First-principles data

compound & symmetry & case & theory & remark & result \\
\hline
Ta2Ti2P3N & I4/mmm & - & DFT-LDA & - & density of states within about 0.4 eV of the Fermi level 0.689 states/eV per atom \\
Sn₂SiGe₃ & P3m1 & neutral Ge self-interstitial (Geᵢ), 24-site supercell & r2SCAN meta-GGA & - & density of states within about 0.4 eV of the Fermi level 0.174 states/eV per atom \\
CuPt-type GaAs₀.₅Sb₀.₅ & - & Sn-for-Sb substitution (Sn_{Sb}), 1 out of 7 & DFT (PBE) & - & density of states within about 0.4 eV of the Fermi level 0.124 states/eV per atom \\
MoC & P6₃/mmc & Sn-for-Mo substitution (Sn_{Mo}), 1 out of 18 & optB86b-vdW & - & density of states within about 0.4 eV of the Fermi level 0.358 states/eV per atom \\
LiC₆ & Cmmm & B-for-C substitution (B_{C}), 1 out of 24 & PBE+D3 & - & density of states within about 0.4 eV of the Fermi level 0.142 states/eV per atom \\
PtTe & R-3m & Au substituting for Pt, 1 in 14 & DFT-LDA & - & density of states within about 0.4 eV of the Fermi level 0.454 states/eV per atom \\
ordered Zr₀.₅Ti₀.₅N & R-3m & - & DFT (PBE) & - & density of states within about 0.4 eV of the Fermi level 0.378 states/eV per atom \\
Pt₃Ge₂ & Cmcm & - & WC & - & density of states within about 0.4 eV of the Fermi level 0.386 states/eV per atom \\
SnO & - & In-for-Sn substitution (In_{Sn}) in a sheet, 12.5% In-doped & DFT (PBE) & doubtful: the average over energy may be far from the value at the Fermi level itself, and can even change the other way & density of states within about 0.4 eV of the Fermi level 0.184 states/eV per atom \\
L10 NiCu & - & Mn-for-Cu substitution (Mn_{Cu}), 1 out of 16 & DFT (PBE) & doubtful & density of states within about 0.4 eV of the Fermi level 1.091 states/eV per atom; spin polarisation near the Fermi level -15.77 % \\
InBPAs & P3m1 & S-for-As substitution (S_{As}), 1 out of 9 & revPBE+D3(BJ) & - & density of states within about 0.4 eV of the Fermi level 0.118 states/eV per atom \\
VN & P6₃/mmc & - & r2SCAN meta-GGA & - & density of states within about 0.4 eV of the Fermi level 0.502 states/eV per atom \\
hexagonal Ta₅Si₃ & - & Mo-for-Ta substitution (Mo_{Ta}) (8-fold site), 1 out of 20 & DFT (PBEsol) & - & density of states within about 0.4 eV of the Fermi level 0.616 states/eV per atom \\
ordered PdGe₀.₅Si₀.₅ & Pmc2₁ & - & WC & - & density of states within about 0.4 eV of the Fermi level 0.260 states/eV per atom \\
PtHgSn & F-43m & Ga-for-Pt substitution (Ga_{Pt}), 1 out of 8 & DFT (PBE) & - & density of states within about 0.4 eV of the Fermi level 0.389 states/eV per atom \\
Ti₅NbRu₆ & I4/mmm & Hf-for-Ti substitution (Hf_{Ti}) (site 3 of 3), 20% Hf-doped & WC+SOC & - & density of states within about 0.4 eV of the Fermi level 0.562 states/eV per atom \\